Ga2ScN3 (P63mc), +0.8% uniaxial strain along [11-20] | CHGNet 0.3.0+D3(BJ) (machine-learned potential) | ΔE vs. the undeformed cell: 0.283 meV atom⁻¹ | longitudinal stress in uniaxial tension (+) or compression (−): 0.895 GPa